Compound & Symmetry & System & Theory & VBM depth below vacuum [eV] \\
\hline
BiSb3Te6 & - & (010) film, about 8 Å thick (on the ordered crystal's own axes), with Se for the outermost Te & DFT-PBEsol & 4.91 \\
KNaTl2O2 & Cm & (010) surface, 7.1 Å film & WC & 3.55 \\
ZrTiGe2O8 & Cmm2 & (100) surface, 9.6 Å film & DFT-PBEsol & 7.32 \\
SnZnO2 & Pm & (010) surface, 5.1 Å film & DFT-PBEsol & 5.02 \\
AuAlS2(101) & P4_2/m & 12.5-Å-thick slab & DFT-PBEsol & 6.25 \\
Ba4SbTe2Cl(100) & I4/mmm & 13.7-Å-thick slab & DFT-HSE06 & 3.57 \\
VOF2 & Imm2 & two-dimensional (2D) nanosheet, 3L & rev-vdW-DF2 & 6.74 \\
CaZnO2(10-10) & P3_121 & 6.3-Å-thick slab & r2SCAN+D3(BJ) & 4.88 \\